We ran detailed balance with unit sticking on r²SCAN+rVV10//rev-vdW-DF2 on CH2CHCCH on Mo(110) (remark: the same calculation in rev-vdW-DF2 missed its lab check on binding energies) and found that its common logarithm of the desorption rate coefficient k_des in s⁻¹ at 200 °C is -37.8, its common logarithm of the desorption rate coefficient k_des in s⁻¹ at 300 °C is -27.9 and its common logarithm of the desorption rate coefficient k_des in s⁻¹ at 400 °C is -20.9.